{"compound": "cubic SrTiO3", "space_group": "Pm-3m", "method": "r2SCAN", "net spin moment [Bohr magnetons per atom]": 0.0}
{"compound": "tetragonal calcium tungstate", "system": "temperature: 300", "method": "Boltzmann equation in the hybrid HSE06", "HSE06-BTE ⟨κl⟩ at 300 K [W/m-K]": 2.38, "lowest directional lattice thermal conductivity at 300 K from the Boltzmann transport equation with HSE06 [W/m-K]": 2.30, "lattice thermal conductivity anisotropy ratio κ_max/κ_min at 300 K (BTE, HSE06)": 1.05, "mean relative phonon linewidth at 300 K (BTE, HSE06) [%]": 3.16, "proportion of lattice thermal conductivity due to interband phonon tunnelling at 300 K (Boltzmann transport, HSE06) [%]": 14.61, "experiment": "thermal conductivity = 4.6 W/(m K) (single crystal)"}
{"compound": "CuAsSe", "space_group": "Pmn2₁", "method": "r2SCAN", "modulus of rigidity [GPa]": 22, "tensile modulus [GPa]": 61}
{"compound": "GaAl₇N₈(023)", "space_group": "Cm", "method": "r2SCAN", "surface energy [J/m2]": 2.4}
{"compound": "SrRuO₄", "space_group": "I4₁/a", "method": "r2SCAN", "remark": "without scattering by spins", "BTE-calculated LTC along the a axis at 300 K using r2SCAN [W/m-K]": 1.89, "κ_lat,b (300 K, BTE, r2SCAN) [W/m-K]": 1.89, "κph ∥ c (300 K, BTE, r2SCAN) [W/m-K]": 1.64, "mean κ_lat at 300 K with no phonon–isotope scattering (r2SCAN phonon BTE) [W/m-K]": 1.81, "r2SCAN Boltzmann-transport lattice thermal conductivity κl along the best-conducting direction at 300 K [W/m-K]": 1.89}
{"compound": "thortveitite-type indium disilicate", "method": "Boltzmann equation in r²SCAN", "Wigner coherence term as a fraction of the total lattice thermal conductivity at 300 K (r2SCAN, Boltzmann transport) [%]": 2.78, "ratio of largest to smallest principal lattice thermal conductivity at 300 K from the phonon Boltzmann equation at the r²SCAN level": 1.39, "smallest principal value of the lattice thermal conductivity tensor at 300 K from the Boltzmann transport equation with r²SCAN [W/m-K]": 7.82, "mean phonon Γ/ω at 300 K (r2SCAN BTE) [%]": 1.65, "r2SCAN direction-averaged lattice thermal conductivity κL at 300 K [W/m-K]": 9.29}
{"compound": "Zr₅O₂N(112̄)", "space_group": "C2/c", "method": "r2SCAN", "surface energy [J/m2]": 1.8}
{"compound": "La₂HfPd₉", "space_group": "P4/mmm", "method": "r2SCAN", "E_f [eV/atom]": -0.8}